DFT results

According to PBEsol (partly with r2SCAN force constants) + T-matrix and Boltzmann transport, Cr at the B position in cubic BP (charge state +1, 2 unpaired electrons, free-carrier scattering neglected, defect concentration 1 × 10²⁰ cm⁻³) (remark: the same calculation in r2SCAN missed its lab check on dopants that give free carriers; leaves out scattering by the defect's spin or reorientation; from a small supercell, whose images affect the defect strongly) has a mean phonon-defect scattering rate at 1.5 THz (force-constant perturbation only) of 0.18 ns⁻¹, a mean phonon-defect scattering rate at 2 THz (force-constant perturbation only) of 0.61 ns⁻¹, a mean phonon-defect scattering rate at 3 THz (force-constant perturbation only) of 3.8 ns⁻¹, a mean phonon-defect scattering rate at 4 THz (force-constant perturbation only) of 22 ns⁻¹, a mean phonon-defect scattering rate at 6 THz (force-constant perturbation only) of 160 ns⁻¹ and a mean phonon-defect scattering rate at 8 THz (force-constant perturbation only) of 150 ns⁻¹.
At the rev-vdW-DF2//r2SCAN+rVV10 level, MoO2Cl2 on aminated m-HfO2(001) with 3.8 nm⁻² of bridging NH2 and 3.8 nm⁻² of bridging OH (non-dissociative adsorption, θ = 0.95 nm⁻²) (remark: not checked against measurements; the surface is metastable, as it has a lower form) shows an adsorbate binding energy E_b (more negative = stronger binding) of -1.52 eV.
According to r2SCAN-D4/SMD//B3LYP-D4 with 12 explicit outer waters, the aqueous equilibrium [Fe(NH3)2(H2O)4]³⁺ ⇌ [Fe(NH3)2(OH)(H2O)3]²⁺ + H⁺ (remark: the same calculation in ωB97M-V/SMD missed its lab check; the method's mean absolute error on like measurements is 2.6 log units) has a dissociation constant (pKa, 25 °C) of 2.3.
At the RPBE//rev-vdW-DF2 level, the CH3C(C)C/Ni(111) adsorption system (remark: the same calculation in rev-vdW-DF2 missed its lab check) shows a formation energy relative to CH4(g) and H2(g) of 5.92 eV.
According to r2SCAN-D4//ωB97X-D3(BJ), gaseous HOCO (name: hydroxyformyl radical) has an ionization energy (adiabatic) of 8.12 eV.
According to HSE06, polar o-HfO2 with 6.25% of the cations replaced by Mn and 3.12% of the O sites left vacant as compensation (fully relaxed, single Hf30Mn2O62 SQS) (remark: not checked against measurements) has an a-axis length of 5.239 angstrom, a lattice constant b of 5.030 angstrom and a c of 5.089 angstrom.
At the ωB97M-V//ωB97X-D3(BJ) level, gaseous GeH2(OH) (name: dihydrido(hydroxo)germanium) (remark: not checked against measurements) shows an ionization energy without geometry relaxation of 8.49 eV, an ionization energy (adiabatic) of 7.48 eV, an EA (vertical) of 0.94 eV, an adiabatic electron affinity EA_ad of 1.72 eV and a vertical detachment energy of the anion of 2.44 eV.
At the ωB97M-V//ωB97X-D3(BJ) level, electron-impact ion-pair formation from gas-phase SbH2(NH2) yielding SbH2⁺ and NH2⁻ (remark: not checked against measurements) shows a thermodynamic threshold (T = 0 K) of 10.50 eV.
At the r2SCAN+rVV10//rev-vdW-DF2 level, the reaction 3 RhCl(PF3)2(g) + 11/2 SiH3N(CH3)2(g) → Rh3Si4(s) + 6 PF3(g) + 11/2 CH3NCH2(g) + 3/2 SiCl2(g) + 11 H2(g) (remark: this method missed its lab check, putting depositions too far uphill) shows a ΔE_elec of reaction of 4.31 eV, a free energy of reaction, ΔG_r, at 200 °C and a partial pressure of 1 bar for each gas of -6.85 eV, a free energy of reaction, ΔG_r, at 300 °C and a partial pressure of 1 bar for each gas of -8.81 eV and a free energy of reaction, ΔG_r, at 400 °C and a partial pressure of 1 bar for each gas of -10.78 eV.
According to RPBE ΔSCF on r2SCAN+rVV10 geometries, a W atom (bonded to 5 Cl, and to Al of the surface) of intact adsorbed WCl5 on clean RuAl(110) (surface coverage 1.00 nm⁻²) (remark: not checked against measurements; at best metastable, as a reacted form is lower; about the mean of a spin-split line; less sure for a transition metal in a compound) has a ΔE_B(W 4f7/2) relative to W bound to 6 F in WF6(g), with the adsorbate-free work function φ added to the Fermi-referenced E_B of -8.47 eV.
According to r²SCAN, a Ga atom (bonded to 4 O and 1 H; to 4 O without the defect; 1.78 Å from the defect) at an O vacancy holding two H (charge +2; as one H on metal and a hydroxyl; the missing O was bonded to 2 Ga and 1 Zn; nearest metals Ga at 1.8 Å, Ga at 1.9 Å, Zn at 2.1 Å, Ga at 2.5 Å and Ga at 3.7 Å) in amorphous 2:1:1 indium-gallium-zinc oxide (remark: not checked against measurements; a learned potential made the glass; without the cell's charged background, about 0.2 eV higher per unit of positive charge; with the core hole its sign may differ) has an initial-state Ga 1s core-level binding energy shift relative to the Ga average in the defect-free film of 0.64 eV and an initial-state Ga 1s core-level shift (CLS) from the same atom's binding energy in the pristine structure of 0.35 eV.
According to r2SCAN+rVV10//rev-vdW-DF2, CH3CH* dissociation to CH2CH* + H* on the TiN(100) surface exposing both N and Ti (remark: the same calculation in rev-vdW-DF2 missed its lab check) has a forward activation barrier from the adsorbed reactant of 1.14 eV.
At the ωB97M-V//ωB97X-D3(BJ) level, the gas-phase dissociative electron attachment e⁻ + AlMe2(acac) → AlMe2 + acac⁻ (acac: acetylacetonato) (remark: not checked against measurements) shows a thermodynamic threshold (T = 0 K) of 3.27 eV.
According to RPBE, the Ni adatom on Si-terminated fluorite NiSi2(111) (bulk-truncated surface, most stable termination) (remark: the same calculation in r2SCAN missed its lab check on pure metals' adatoms; a lower path may exist; this ideal face wouldn't be stable in equilibrium) has a diffusion barrier E_m of 1.33 eV.
At the r2SCAN+rVV10//rev-vdW-DF2 level, the formation of CHCCHCHC* and C* from CCHCHCCHC* on the Si-terminated (021) facet of TiSi2 in the C49 structure (axis convention a < c < b) (remark: not checked against measurements) shows a reaction energy E_rxn, non-interacting separate adsorbates of -0.23 eV.
According to r²SCAN, an O atom (bonded to 1 In, 1 Ga and 2 Zn; 3.57 Å from the defect) at interstitial H (charge -1; as a hydroxyl; nearest metals Zn at 2.4 Å, In at 2.7 Å, In at 2.8 Å, Ga at 2.8 Å and Ga at 3.0 Å) in amorphous 1:3:2 indium-gallium-zinc oxide (remark: such values missed their lab check; a learned potential made the glass; it may ionize in a larger cell; metals trap two of the electrons, and in HSE06 such forms are almost never as stable as charge +1; the sign means little, as η is near 1) has a ¹⁷O quadrupole coupling constant (C_Q) of -2.29 MHz and an electric-field-gradient (EFG) asymmetry η of 0.97.
At the HSE06 (relaxed in HSE06) level, V_O in a-InGaZnO4 (cooling rate 3 K/ps) (realization no. 8 of the 168-atom cell, electron chemical potential at the CBM, atomic reference ½O2) (remark: a learned potential made the glass; not checked against measurements; corrected for the glass's own relaxation) shows a formation energy of the most stable site plus percolation barrier for migration, charge +2 of 3.93 eV.
According to HSE06, H at an interstitial site complexed with substitutional Au in Si-I (charge 0, spin 1, about Cs symmetry, nucleus: Si with 3 Si at 2.33 to 2.35 Å and 1 Au at 2.36 Å, 2.36 Å from the atom with the most spin) (remark: the ground state is unsure; the isotropic part lacks core polarization) has an eigenvalue of A(²⁹Si) closest to zero of -6.69 MHz, a median-magnitude eigenvalue of A(²⁹Si) of -6.75 MHz and a ²⁹Si A-tensor eigenvalue of greatest magnitude of -24.9 MHz.
At the r2SCAN+rVV10 level, atomic F adsorbed on the clean InP(110) surface (coverage of 0.68 nm⁻²) shows a shortest F(adsorbate)-In(surface) bond length of 1.98 angstrom.
At the HSE06 ΔSCF on r2SCAN+rVV10 geometries level, a surface O atom (bonded to 3 Zn, and to Zn of the adsorbate; 0.1 Å below the adsorbate-free surface's top heavy atom) beside the adsorbed product of the step O-ZnEt* + O3 → O-Zn(OOOEt)* (earlier: ZnEt2 binds at O-H and loses Et as C2H6) on ZnO(0001) (wurtzite, hydroxylated, 5.6 bridging OH/nm²) (surface coverage 0.92 nm⁻²) (remark: its lab check passed, but had no case like this; the slab has an unscreened polarization field; the slab's own field lowers the top's lines by roughly 0.2 eV against the substrate's; the product may have lower forms) shows an O 1s BE (vs. E_vac of the adsorbate-free surface, one-point calibration to experiment) of 532.68 eV and an O 1s relative binding energy (substrate line set to zero) of -0.43 eV.
According to PBEsol on HSE06 geometries, a nitrogen–boron divacancy in h-BN (at the measured lattice, charge -1, spin 1/2, about C2v symmetry, nucleus: B with 3 N at 1.40 to 1.50 Å, 1.4 Å from the atom with the most spin, mean of 2 alike) has an isotropic ¹¹B hyperfine coupling constant of 15.3 MHz, a ¹¹B anisotropic hyperfine constant b (A∥ = a + 2b) of 4.96 MHz, a C_Q(¹¹B) of 3.16 MHz and a Voronoi atomic spin population ρ of 0.016 electrons.
According to optB88-vdW//rev-vdW-DF2, Al(CH3)3 adsorbed on Al/Ni-terminated NiAl(110) precovered with 3.2 CH2CHCH2 per nm² (0.94 nm² cell) (remark: the same calculation in rev-vdW-DF2 missed its lab check on clean surfaces) has an adsorption energy ΔE_ads (exothermic negative) of -0.68 eV.
At the ωB97X-D3(BJ) level, gaseous As(OEt)3 (name: triethoxyarsine) shows a vibrational zero-point energy of 5.809 eV.
According to PBEsol (partly with r2SCAN force constants) + T-matrix and Boltzmann transport, Ag at the Al position in α-Al2O3 (R-3c, #167) (charge state -2, off-center Ag, phonon-carrier scattering neglected, directionally averaged) (remark: the same calculation in r2SCAN missed its lab check on dopants that give free carriers; the defect's scattering is probably a little low; may not be converged in the phonon mesh) has a defect concentration n_d that lowers κ_L by 10% at room temperature of 1.5e+19 per cm³ and a defect concentration n_d that lowers κ_L by 50% at room temperature of 2.4e+20 per cm³.